Simulation summary

monoclinic Pd2La2Mg3 (C2/m) / mBEEF (remark: doubtful: it includes the strain energy of another functional's geometry) / ΔH_f -0.6 eV atom⁻¹
Y6Ga2Al (P-62m) / BEEF-vdW / DOS within ~0.2 eV of E_F 1.455 states/eV per atom
orthorhombic ordered PbSe0.4Te0.6 (Immm) / r2SCAN / atomic volume 33 Å^3/atom
tetragonal Sn2InSe4 (I-42d), (110)-oriented surface, 3.5-Å-thick slab / HSE06 (remark: doubtful: it includes the strain energy of another functional's geometry) / surface formation energy 0.4 J/m²
monoclinic ordered Hf1.5Zr0.5Co2Zn (C2) / PET-OMat-S (machine-learned potential) / ΔH_f -0.4 eV atom⁻¹
orthorhombic GeF2 (P2_12_12_1) / HSE06 / calculated largest energy gap near the Fermi level 5.182 eV / calculated E_LUMO − E_HOMO 5.182 eV
ordered Hf0.6Zr0.4Se2, neutral vacancy on the selenium sublattice (site 3 of 5) in a sheet, supercell of 30 atoms / HSE06 / calculated E_LUMO − E_HOMO 0.000 eV
cubic ZnPtHfMg (F-43m), neutral hafnium on the magnesium site, supercell of 32 atoms / HSE06 / DOS within ~0.4 eV of E_F 0.271 states/eV per atom
tetragonal CuCo5Ti4 (P4/mmm), (110)-oriented surface, 8.4-Å-thick slab / HSE06 / calculated band gap 0.0 eV
tetragonal AlCo4Mn3 (I4/mmm), neutral manganese on the cobalt site, supercell of 32 atoms / mBEEF / DOS within ~0.4 eV of E_F 0.688 states/eV per atom / degree of spin polarisation around E_F 46.46 % / total magnetic moment per cell 52.87 Bohr magnetons / maximum spin magnetic moment on a single atom 3.510 Bohr magnetons
YFe4Si2 (P42/mnm), (100) surface, 3.5 Å film / MS-B86bl / DOS within ~0.2 eV of E_F 0.650 states/eV per atom / maximum spin magnetic moment on a single atom 2.620 Bohr magnetons
monoclinic Sc2YN3 (P2_1/m) / r2SCAN / lattice parameter a 5.694 Å / b lattice parameter 3.278 Å / c-axis length 8.027 Å
triclinic ordered Pb2SnS1.5Se1.5 (P1) / mBEEF / calculated largest energy gap near the Fermi level 0.323 eV / calculated E_LUMO − E_HOMO 0.323 eV
PtCo2, (001)-oriented film, thickness ≈ 11 Å, Fe substituted for the outermost Co / r2SCAN / net magnetization 1.6 μB per atom
BaIrNiZn (R3m), (11-20) surface, 6.4 Å film / BEEF-vdW (remark: doubtful: the cells may differ in a second way, such as a distortion that only some of them made, so their differences needn't come from the stated change) / work function Φ 3.5 eV
orthorhombic MoCuO4 (Cmcm), (110)-oriented surface, 9.6-Å-thick slab / HSE06 (remark: doubtful: differences from other cells or methods may come from unequal k-meshes, smearings or other settings) / maximum spin magnetic moment on a single atom 0.697 Bohr magnetons
orthorhombic Ga7PAs4Sb2 (Imm2), substitutional nitrogen on the arsenic site (site 4 of 4), on 1 of 8 sublattice sites / r2SCAN / lattice parameter a 4.028 Å / b lattice parameter 4.027 Å / c-axis length 39.58 Å / average distance from the dopant site to its 4 nearest neighbors 2.076 Å / volume change per atom -4.532 %
tetragonal Pt8Hf (I4/mmm), neutral vacancy on the platinum sublattice (next to 1 Hf and 11 Pt), supercell of 27 atoms / r²SCAN-L / DOS within ~0.4 eV of E_F 0.837 states/eV per atom
orthorhombic Zn3PtBa (Cmc2_1), (110)-oriented surface, 8.1-Å-thick slab / r²SCAN+D3(BJ)-ATM / work function Φ 2.4 eV
orthorhombic AgZnSr8 (Cmmm) / HSE06 / Debye temperature from elastic wave velocities 149.3 K
orthorhombic SnCd3S2TeSe (Pmm2) / OFR2 (remark: doubtful: it includes the strain energy of another functional's geometry) / formation energy referenced to the Pmm2 phases of Cd3SnS2Se2 and Cd3SnS2Te2 6.857 meV/atom
tetragonal AlHg2AgTe4 (I-42m) / r2SCAN / lattice parameter a 6.503 Å / c-axis length 12.51 Å
cubic CrNb3 (Fm-3m), (110)-oriented surface, 11.2-Å-thick slab / r2SCAN / average nearest-neighbor distance 2.679 Å / slab thickness between the outermost nuclei 9.130 Å / shortest interatomic distance 2.566 Å
monoclinic CoCu2SiO5 (C2/m) / optB88-vdW / net magnetization 0.3 μB per atom